DFT-LDA run on InCl2Br (C2/m) finished: max. Γ phonon freq. (computed cell) = 285.9 cm⁻¹
PET-OMat-S (machine-learned potential) run on MnRh (Pmma) finished: max. Γ phonon freq. (computed cell) = 291.7 cm⁻¹